Computed values

DFT-r2SCAN gives La2ZrO5 (lanthanum zirconium oxide) [Cmcm] a unit-cell edge length a of 4.217 Å, a unit-cell edge length b of 12.03 Å and a unit cell dimension c of 11.20 Å.
DFT-r2SCAN gives Ni at the Li position (NiLi) in FrLiWO4 (francium lithium tungsten oxide) [I-4] (on 1 of 4 sublattice sites) a unit-cell edge length a of 6.049 Å, a unit cell dimension c of 8.174 Å, an average of the 4 shortest interatomic distances from the doping site of 1.945 Å and a relative change in volume per atom of -0.190 %.
DFT-r2SCAN gives Rh at the Cr position (RhCr) in L12 CrPt3 [Pm-3m] (on 1 of 8 sublattice sites) (remark: doubtful) a unit-cell edge length a of 3.899 Å, an average of the 12 shortest interatomic distances from the doping site of 2.766 Å and a relative change in volume per atom of 0.368 %.
DFT-HSE06 gives N substituting for S in Rb2Cu2STe [Amm2] (1 in 6) a unit-cell edge length a of 5.219 Å, a unit-cell edge length b of 5.305 Å, a unit cell dimension c of 15.21 Å, an average of the 2 shortest interatomic distances from the doping site of 1.834 Å and a relative change in volume per atom of -1.150 %.
DFT-r2SCAN gives Zr2Ti4NbN7 (zirconium titanium niobium nitride) [Immm] a unit-cell edge length a of 3.076 Å, a unit-cell edge length b of 4.388 Å and a unit cell dimension c of 21.66 Å.
DFT-PBEsol predicts that Sn4GeS4Se [Cm] has a unit-cell edge length a of 6.984 Å, a unit-cell edge length b of 4.030 Å and a unit cell dimension c of 16.72 Å.
DFT-r2SCAN predicts that intermetallic Fe2Pt9Zn [P4/mmm] has a unit-cell edge length a of 3.893 Å and a unit cell dimension c of 11.65 Å.
DFT-r2SCAN predicts that CuAlSTe [I2_12_12_1] has a unit-cell edge length a of 5.679 Å, a unit-cell edge length b of 5.692 Å and a unit cell dimension c of 11.19 Å.